Within HISS, an O vacancy near the interface of orthorhombic HfO2(100) on amorphous SiO2 (1.8 Å into the orthorhombic HfO2 from interface 1, at a site bonded to 3 Hf) (remark: one site in one model; the defect moves or rebonds away from this site; the same calculation in HSE06 missed its lab check) is found to have an ε(+2/0) − E_VBM (orthorhombic HfO2) of 5.72 eV.